Simulation summary

Crystal, Symmetry, measured, Functional, Remark, Result
PtSe, P42/mmc, -, DFT-LDA, doubtful, density of states within about 0.2 eV of the Fermi level 0.165 states/eV per atom
Ge2Sb2Te5, Cm, "Ge2Sb2Te5 (layered tetradymite-like, P-3m1): formation enthalpy -96.16 kJ/mol (298 K, silver-saturated, extrapolated from 455-505 K, EMF of galvanic cells)", DFT (PBEsol), -, formation energy -0.06 eV/atom
Ru2CoPd, P4/mmm, -, DFT (PBE), -, formation energy 0.20 eV/atom
rock-salt HfC, Fm-3m, "Debye temperature 461 K (NaCl type, 298 K, diffraction, X-ray Debye-Waller factors)", SevenNet-l3i5 (machine-learned potential), -, longitudinal speed of sound in a polycrystal 6.130 km/s; transverse speed of sound in a polycrystal 3.712 km/s; elastic Debye temperature 525.2 K
rocksalt ScN, -, -, DFT-LDA, -, density of states within about 0.2 eV of the Fermi level 0.035 states/eV per atom; shear modulus (Hill average) 176.5 GPa; Young's modulus (Hill average) 421.2 GPa; elastic constant C11 466.0 GPa; elastic constant C12 110.7 GPa; elastic constant C44 175.7 GPa
titanium zirconium sulfide (Ti2ZrS6), P-3m1, -, MACE-MPA-0+D3(BJ) (machine-learned potential), -, elastic constant C44 8.58 GPa; Poisson's ratio (Hill average) 0.255
ZrTiI8, C2, -, DFT-LDA, doubtful: it includes the strain energy of another functional's geometry, formation energy -1.24 eV/atom
gold cobalt selenide (AuCoSe2), Amm2, -, SevenNet-0 (machine-learned potential), doubtful: it relaxed to a cell whose proportions differ from the given one's by over 8%, formation energy 0.08 eV/atom